First-principles data

With DFT-r2SCAN, we obtain for Li2CdSnS4 (space group I-42m) a harmonic average of the effective mass of holes over crystal directions of 0.655 m_e.
Calculations on AgHgPO4 (space group Pc) with DFT-r2SCAN (remark: doubtful: two programs disagree under PBEsol) yield a harmonic average of the effective mass of holes over crystal directions of 3.144 m_e.
Calculations on trigonal ordered AlAs0.25Sb0.75 (space group P3m1) with DFT-r2SCAN yield a harmonic average of the effective mass of holes over crystal directions of 0.253 m_e.
With DFT-PBEsol, we obtain for LuGaB2O6 (space group R-3) a harmonic average of the effective mass of holes over crystal directions of 1.779 m_e, a G_VRH of 82.26 GPa, a VRH Young's modulus of 213.7 GPa, a highest Γ-point phonon frequency of the simulation cell of 1226 cm^-1, a mixing enthalpy with respect to R-3c LuBO3 and R-3c GaBO3 of -2.368 meV per atom and a ν_VRH of 0.299.